Compound, Space group, System, Method, Result
S1 Sn3 Te2, P-3m1, "under uniaxial strain of +2% in the [0001] direction, other dimensions fixed", GGA-PBEsol, lowest optical-branch frequency at the BZ center (negative for an imaginary mode) -28.76 cm^-1
CsBiO2, C2/c, on the lattice of RbBiO2, AM05, lowest optical-branch frequency at the BZ center (negative for an imaginary mode) 54.48 cm^-1
Al3P2As, P3m1, "+2.4% biaxial strain in the (0001) plane, other dimensions held", GGA-PBE, lowest optical-branch frequency at the BZ center (negative for an imaginary mode) 81.69 cm^-1; one-third of the trace of the high-frequency dielectric tensor 8.768
GeSi3, P3m1, +2.4% biaxial strain in the (0001) plane, GGA-PBE, lowest optical-branch frequency at the BZ center (negative for an imaginary mode) 86.64 cm^-1
Ge6 Nb1 Si4 Sn1, C222, -, GFN1-xTB (tight binding), lowest optical-branch frequency at the BZ center (negative for an imaginary mode) -64.26 cm^-1
Cl4 Pb1 Sr1, R-3m, -, PET-MAD-S 1.6 (machine-learned potential), lowest optical-branch frequency at the BZ center (negative for an imaginary mode) 44.02 cm^-1
Si3 Sn1, P3m1, using the GeSi3 cell parameters, GGA-PBE, lowest optical-branch frequency at the BZ center (negative for an imaginary mode) 37.59 cm^-1
MgZnCl4, C2/m, -, MACE-MPA-0+D3(BJ) (machine-learned potential), lowest optical-branch frequency at the BZ center (negative for an imaginary mode) 89.59 cm^-1
InN, F-43m, +3% uniaxial strain along [110], PET-OMat-S (machine-learned potential), lowest optical-branch frequency at the BZ center (negative for an imaginary mode) 417.3 cm^-1
Al2 Ga2 O8 Sn1, C2/m, -, r²SCAN, lowest optical-branch frequency at the BZ center (negative for an imaginary mode) 131.5 cm^-1; one-third of the trace of the high-frequency dielectric tensor 3.322; directionally averaged long-wavelength refractive index 1.823
WZ aluminum arsenide, -, -, GFN1-xTB (tight binding), lowest optical-branch frequency at the BZ center (negative for an imaginary mode) 38.22 cm^-1
Ge1 Ru4 Si3, R3, ε_biax = +2.4% in the (11-20) plane, PET-MAD-S 1.6+D3(BJ) (machine-learned potential), lowest optical-branch frequency at the BZ center (negative for an imaginary mode) 122.6 cm^-1
S8 Si1 Sn3, R-3m, -, PET-OMAD-S (machine-learned potential), lowest optical-branch frequency at the BZ center (negative for an imaginary mode) 64.49 cm^-1
Bi3 Se1 Te2, P3m1, -, GFN1-xTB (tight binding), lowest optical-branch frequency at the BZ center (negative for an imaginary mode) 11.70 cm^-1
alpha-quartz silica, P3121, ε_biax = +2.25% in the (0001) plane, non-SCC DFTB (tight binding), lowest optical-branch frequency at the BZ center (negative for an imaginary mode) 94.60 cm^-1
Ag1 O1 S1 Y1, I-4m2, -, PET-MAD-S 1.6 (machine-learned potential), lowest optical-branch frequency at the BZ center (negative for an imaginary mode) -245.0 cm^-1
Ge1 Si1, R3m, ε_biax = +0.8% in the (0001) plane, Tersoff (force field), lowest optical-branch frequency at the BZ center (negative for an imaginary mode) 170.2 cm^-1
Bi1 Nb1 O6 Sn2, P4/mmm, -, GGA-PBE, lowest optical-branch frequency at the BZ center (negative for an imaginary mode) -236.7 cm^-1
C15 ZrZn2, -, external pressure of 7.5 GPa, optB88-vdW, lowest optical-branch frequency at the BZ center (negative for an imaginary mode) 112.2 cm^-1
1T-hafnium diselenide, P-3m1, ε_biax = +3% in the (0001) plane, CHGNet 0.3.0+D3(BJ) (machine-learned potential), lowest optical-branch frequency at the BZ center (negative for an imaginary mode) 91.51 cm^-1
K2NiF4-type Ba2ZrS4, -, ε_biax = -0.5% in the (001) plane, LDA, lowest optical-branch frequency at the BZ center (negative for an imaginary mode) -73.96 cm^-1
As1 Ga1 In2 Sb2, P3m1, external pressure of 6 GPa, GGA-PBE, lowest optical-branch frequency at the BZ center (negative for an imaginary mode) 23.03 cm^-1
Al1 Ga1 P1 Sb1, Pmm2, ε_biax = -2% in the (010) plane, r²SCAN, lowest optical-branch frequency at the BZ center (negative for an imaginary mode) 79.79 cm^-1
N8 Si5 Zr1, R-3m, -, GGA-PBEsol, lowest optical-branch frequency at the BZ center (negative for an imaginary mode) 95.76 cm^-1; one-third of the trace of the high-frequency dielectric tensor 6.540; directionally averaged long-wavelength refractive index 2.557